First-principles data

Q: What does DFT-PBE give for KScHf2O6 in Amm2 (remark: doubtful)?
A: The average electron effective mass is 2.30 m_e.